Calculated properties

## tetragonal barium titanium oxide BaTiO$_{3}$ (P4mm), tetragonal perovskite structure, in shear on (001) along [010], other stresses relaxed
r2SCAN results
remark: this method missed its lab check; in r2SCAN the structure is unstable, or nearly so, even before it's strained; earlier instabilities weren't tested
theoretical strength in shear τ$_{th}$ (first local maximum of the Cauchy stress): 9.96 GPa

## Si (Fd-3m), ordered alloy formed by replacing 1 out of every 16 Si atoms with Ge, Si$_{15}$Ge (F-43m), uncharged cell, pure shear stress on (111) along [11-2], other stresses zero
PBEsol results
remark: not checked against measurements; earlier instabilities weren't tested
theoretical strength in shear τ$_{th}$ (first local maximum of the Cauchy stress): 6.56 GPa
engineering shear strain γ at the ideal shear strength: 28 %
Δτ$_{ideal}$/τ$_{ideal}$(pure host): -2.0 %

## cubic W (Im-3m), under (110)[1-10] shear, all other stress components relaxed
r2SCAN results
remark: this method missed its lab check
theoretical strength in shear τ$_{th}$ (first local maximum of the Cauchy stress): 20.6 GPa
τ$_{ideal}$/G: 0.113

## aluminum nitride AlN (P6$_{3}$mc), ordered alloy formed by replacing 1 out of every 8 N atoms with As, WZ structure, P3m1 Al$_{8}$N$_{7}$As cell, charge state q = 0, (10-10)[-12-10] shear loading, other σ$_{ij}$ = 0
r2SCAN results
remark: not checked against measurements; earlier instabilities weren't tested
theoretical strength in shear τ$_{th}$ (first local maximum of the Cauchy stress): 13.2 GPa
engineering shear strain γ at the ideal shear strength: 24.5 %
Δτ$_{ideal}$/τ$_{ideal}$(pure host): -33.9 %

## SiO2 (P3121), α-quartz structure, in shear on (10-11) along [-12-10], other stresses relaxed
RPBE results
remark: the same calculation in r2SCAN missed its lab check; the functionals may not fail in the same way; the indices depend on the axes' setting, which may be turned 180° about c from the usual one; the crystal gives way abruptly
theoretical strength in shear τ$_{th}$ (first local maximum of the Cauchy stress): 3.83 GPa

## cubic indium phosphide InP (F-43m), under (111)[-1-12] shear, all other stress components relaxed
RPBE results
remark: the same calculation in r2SCAN missed its lab check; in r2SCAN an instability sets in before the peak
theoretical strength in shear τ$_{th}$ (first local maximum of the Cauchy stress): 7.49 GPa

## tetragonal molybdenum silicide MoSi$_{2}$ (I4/mmm), C11b structure, (110)[1-11] shear at a constant hydrostatic pressure of 4 GPa, other stress components relaxed, stress and strain relative to the hydrostatic state
RPBE results
remark: not checked against measurements
theoretical strength in shear τ$_{th}$ (first local maximum of the Cauchy stress): 28.8 GPa
engineering shear strain γ at the ideal shear strength: 24.5 %

## GaN (P63mc), ordered alloy with Al on 1 of 2 Ga sites, wurtzite structure, neutral GaAlN2 cell of symmetry P3m1, Al fills whole (0001) planes, in shear on (10-10) along [-12-10], other stresses relaxed
RPBE results
remark: not checked against measurements; earlier instabilities weren't tested
theoretical strength in shear τ$_{th}$ (first local maximum of the Cauchy stress): 18.7 GPa
engineering shear strain γ at the ideal shear strength: 26.3 %
Δτ$_{ideal}$/τ$_{ideal}$(pure host): 0.6 %

## cubic C (Fd-3m), under (001)[110] shear, all other stress components relaxed
RPBE results
remark: the same calculation in r2SCAN missed its lab check; in r2SCAN an instability sets in before the peak
theoretical strength in shear τ$_{th}$ (first local maximum of the Cauchy stress): 85.6 GPa

## SiC (P63mc), 4H polytype, in shear on (0001) along [2-1-10], other stresses relaxed
HSE06 on r2SCAN geometries results
remark: the same calculation in r2SCAN missed its lab check
ideal shear strength (estimated at the r2SCAN peak strain): 35.0 GPa

## Ga2O3 (C2/m), β-gallia-type structure, axes b < c < a, β = 104°, in shear on (100) along [00-1], other stresses relaxed
PBEsol results
remark: the same calculation in r2SCAN missed its lab check
theoretical strength in shear τ$_{th}$ (first local maximum of the Cauchy stress): 14.1 GPa

## GaAs (F-43m), ordered alloy with Sb on 1 of 4 As sites, neutral Ga4As3Sb cell of symmetry P-43m, in shear on (111) along [11-2], other stresses relaxed
r2SCAN results
remark: not checked against measurements; earlier instabilities weren't tested
theoretical strength in shear τ$_{th}$ (first local maximum of the Cauchy stress): 5.44 GPa
engineering shear strain γ at the ideal shear strength: 28 %
Δτ$_{ideal}$/τ$_{ideal}$(pure host): -14.4 %